r2SCAN predicts that kesterite ZnAg₂SiSe₄ has a constant-volume specific heat capacity at 298 K of 0.299 J g⁻¹ K⁻¹.

r2SCAN gives BaZnAsF (P4/nmm) a constant-volume specific heat capacity at 298 K of 0.320 J g⁻¹ K⁻¹.

r²SCAN+rVV10 gives MgAl2Te4 (I-42m) a constant-volume specific heat capacity at 298 K of 0.276 J g⁻¹ K⁻¹.

r²SCAN+rVV10 gives Cd4Te2SeS (I-42m) a constant-volume specific heat capacity at 298 K of 0.235 J g⁻¹ K⁻¹.

r2SCAN gives CuFeS2 (I-42d) a constant-volume specific heat capacity at 298 K of 0.489 J g⁻¹ K⁻¹.

r²SCAN+rVV10 gives C₄H₅LiO₆ (#4) a constant-volume specific heat capacity at 298 K of 1.10 J g⁻¹ K⁻¹.

r2SCAN gives UBa₂Na₂O₂S₄ (#2) a constant-volume specific heat capacity at 298 K of 0.346 J g⁻¹ K⁻¹.

r2SCAN gives CaZr4(PO4)6 (R-3) a constant-volume specific heat capacity at 298 K of 0.587 J g⁻¹ K⁻¹.

r2SCAN gives Cr₃ScMg₂S₈ (#166) a constant-volume specific heat capacity at 298 K of 0.606 J g⁻¹ K⁻¹.

r²SCAN+rVV10 gives Y₃LaSe₆ (#11) a constant-volume specific heat capacity at 298 K of 0.273 J g⁻¹ K⁻¹.

r2SCAN predicts that PbSr₂F₆ (#71) has a constant-volume specific heat capacity at 298 K of 0.416 J g⁻¹ K⁻¹.

r2SCAN gives B-type Gd₂O₃ a constant-volume specific heat capacity at 298 K of 0.287 J g⁻¹ K⁻¹.

r2SCAN gives PdLi₂O₂ (#71) a constant-volume specific heat capacity at 298 K of 0.614 J g⁻¹ K⁻¹.

r2SCAN gives GaYTeO₆ (#163) a constant-volume specific heat capacity at 298 K of 0.431 J g⁻¹ K⁻¹.

r2SCAN gives V₂O₅ (#9) a constant-volume specific heat capacity at 298 K of 0.688 J g⁻¹ K⁻¹.

r2SCAN predicts that TaSrF₇ (#11) has a constant-volume specific heat capacity at 298 K of 0.462 J g⁻¹ K⁻¹.

r2SCAN predicts that gamma-P3N5 (Imm2) has a constant-volume specific heat capacity at 298 K of 0.619 J g⁻¹ K⁻¹.

r²SCAN+rVV10 gives InAgGeS₄ (#82) a constant-volume specific heat capacity at 298 K of 0.372 J g⁻¹ K⁻¹.

r2SCAN gives CuYOSe (#129) a constant-volume specific heat capacity at 298 K of 0.360 J g⁻¹ K⁻¹.

r²SCAN+U predicts that V₃NiO₈ (#1) has a constant-volume specific heat capacity at 298 K of 0.643 J g⁻¹ K⁻¹.

r2SCAN predicts that La₃Si₆N₁₁ (#100) has a constant-volume specific heat capacity at 298 K of 0.423 J g⁻¹ K⁻¹.

r²SCAN+rVV10 gives Ag2TeSe2S (Cc) a constant-volume specific heat capacity at 298 K of 0.270 J g⁻¹ K⁻¹.

r2SCAN predicts that In2SnO5 (Cmcm) has a constant-volume specific heat capacity at 298 K of 0.362 J g⁻¹ K⁻¹.

r2SCAN predicts that AlPdCsF₆ (#62) has a constant-volume specific heat capacity at 298 K of 0.491 J g⁻¹ K⁻¹.

r2SCAN gives NbLi₈O₆ (#2) a constant-volume specific heat capacity at 298 K of 1.10 J g⁻¹ K⁻¹.

r²SCAN+U predicts that Fe₂Sr₃O₅ (#71) has a constant-volume specific heat capacity at 298 K of 0.472 J g⁻¹ K⁻¹.

r²SCAN+U+rVV10 gives Sr2FeO3Br (P4/nmm) a constant-volume specific heat capacity at 298 K of 0.419 J g⁻¹ K⁻¹.

r2SCAN predicts that LaScS3 (Pnma) has a constant-volume specific heat capacity at 298 K of 0.408 J g⁻¹ K⁻¹.

r²SCAN+U gives Mn₄Ho₈Ba₅O₂₁ (#87) a constant-volume specific heat capacity at 298 K of 0.313 J g⁻¹ K⁻¹.

r2SCAN predicts that AlMgLiF₆ (#150) has a constant-volume specific heat capacity at 298 K of 1.01 J g⁻¹ K⁻¹.

r²SCAN+U predicts that WCoZn₂O₆ (#146) has a constant-volume specific heat capacity at 298 K of 0.414 J g⁻¹ K⁻¹.

r2SCAN gives NbKS₂ (#194) a constant-volume specific heat capacity at 298 K of 0.453 J g⁻¹ K⁻¹.